Simulation summary

At the GGA-PBEsol level, trigonal Ga<sub>3</sub>Al<sub>3</sub>P<sub>4</sub>As<sub>2</sub> [P3m1] shows a bulk modulus K of 80 GPa.
At the PET-MAD-S 1.6 (machine-learned potential) level, tetragonal Sr<sub>4</sub>PBiO [I4mm] shows a bulk modulus K of 41 GPa.
At the PET-OMat-S (machine-learned potential) level, orthorhombic Co<sub>5</sub>AlTa<sub>2</sub> [C222] shows a bulk modulus K of 202 GPa.
According to GGA-PBEsol, orthorhombic Mo<sub>2</sub>BaO<sub>4</sub> [Cmcm] has a bulk modulus K of 203 GPa.
According to GGA-PBEsol, orthorhombic Al<sub>2</sub>GaIn<sub>2</sub>Sb<sub>5</sub> [Imm2] has a bulk modulus K of 49 GPa.
According to PET-MAD-S 1.6 (machine-learned potential), rhombohedral ordered AlAs<sub>0.2</sub>Sb<sub>0.8</sub> [R3m] has a bulk modulus K of 54 GPa.
At the vdW-DF3-opt1 level, cubic NbYO<sub>4</sub> [F-43m] shows a bulk modulus K of 66 GPa.
In experiments on ZrC (Fm-3m), the bulk modulus is 223 GPa (cubic, polycrystal, 293 K). At the GGA-PBEsol level, rock salt ZrC [Fm-3m] shows a bulk modulus K of 237 GPa.
At the HSE06+D3(BJ) level, rhombohedral GdFClI [R3m] shows a bulk modulus K of 36 GPa.
According to SevenNet-0 (machine-learned potential), FeAlGa [Fdd2] has a bulk modulus K of 124 GPa.
At the GGA-PBEsol level, cubic AgCa<sub>3</sub>Sr [Pm-3m] shows a bulk modulus K of 22 GPa.
At the GGA-PBEsol level, HgCdSTe [R3m] shows a bulk modulus K of 48 GPa.
According to GGA-PBEsol, trigonal PtKO<sub>6</sub>I [P312] has a bulk modulus K of 57 GPa.
According to SOGGA11, cubic AlCuAgIr [F-43m] has a bulk modulus K of 166 GPa.
According to GGA-PBEsol, YAlGa [P-6m2] (remark: doubtful: it relaxed to a cell whose proportions differ from the given one's by over 8%) has a bulk modulus K of 80 GPa.
At the GGA-PBEsol level, rhombohedral AlKS<sub>2</sub> [R-3m] shows a bulk modulus K of 59 GPa.
According to GGA-PBEsol, hexagonal Sn<sub>2</sub>Al<sub>3</sub>RuY<sub>3</sub> [P-62m] has a bulk modulus K of 87 GPa.
At the PET-OMAD-S (machine-learned potential) level, rhombohedral AgCu<sub>3</sub>SnMg [R3m] shows a bulk modulus K of 99 GPa.
At the GGA-PBEsol level, trigonal Nb<sub>6</sub>CN<sub>2</sub> [P312] shows a bulk modulus K of 271 GPa.
At the PET-MAD-S 1.6 (machine-learned potential) level, orthorhombic Ga<sub>2</sub>InSb<sub>3</sub> [Pmm2] shows a bulk modulus K of 45 GPa.
According to GGA-PBEsol, SrV2PdS8 [P-3] has a bulk modulus K of 43 GPa.
At the SevenNet-0 (machine-learned potential) level, cubic NbZrBa<sub>2</sub>O<sub>6</sub> [Fm-3m] shows a bulk modulus K of 149 GPa.
According to EAM (force field), cubic CuCo<sub>7</sub> [Fm-3m] has a bulk modulus K of 172 GPa.
At the HSE06 hybrid DFT level, MoIr2Si2 [P-3m1] shows a bulk modulus K of 242 GPa.